At the transition-state theory on RPBE//r2SCAN+rVV10 level, the reaction O-H* + GaMe3 → O-GaMe2* + CH4 (first ligand exchange) on α-cristobalite SiO₂(101) with 4.9 single Si-OH groups per nm² (1.63 nm² cell) (remark: r2SCAN+rVV10 missed its lab check on barriers) shows a log10 of the rate of crossing the barrier in s⁻¹ (from the gas at 1 Torr, per free site, 100 °C) of -10.0, a log10 of the rate of crossing the barrier in s⁻¹ (from the gas at 1 Torr, per free site, 200 °C) of -7.8, a log10 of the rate of crossing the barrier in s⁻¹ (from the gas at 1 Torr, per free site, 300 °C) of -6.3 and a log10 of the rate of crossing the barrier in s⁻¹ (from the gas at 1 Torr, per free site, 400 °C) of -5.3. At the transition-state theory on rev-vdW-DF2//r2SCAN+rVV10 level, the etch step (*Si)2GeF2 + HF(g) → (*Si)GeF3 + *SiH (HF breaking the Ge-Si back bond; once the site has reacted with 1 F2; Ge in place of the reacting Si atom) on Si(100)-(2×1) slab fully F-capped at the dimers, one F per dimer atom (1.18 nm² cell) (remark: r2SCAN+rVV10 missed its lab check on barriers) shows a log10 of the rate of crossing the barrier in s⁻¹ (from the gas at 1 Torr, per free site, 25 °C) of -19.3, a log10 of the rate of crossing the barrier in s⁻¹ (from the gas at 1 Torr, per free site, 250 °C) of -9.8, a log10 of the rate of crossing the barrier in s⁻¹ (from the gas at 1 Torr, per free site, 600 °C) of -4.6, a log10 of the rate constant of crossing the barrier in s⁻¹ (from the adsorbed state, 25 °C) of -14.0, a log10 of the rate constant of crossing the barrier in s⁻¹ (from the adsorbed state, 250 °C) of -2.7 and a log10 of the rate constant of crossing the barrier in s⁻¹ (from the adsorbed state, 600 °C) of 3.2.